{"formula": "rhombohedral Pb4SnS4Se", "sg": "#166", "xc": "PBEsol", "average volume per atom [Å³ per atom]": 25.8}
{"formula": "In3P2", "sg": "R-3m", "xc": "PBEsol", "average volume per atom [Å³ per atom]": 21.9}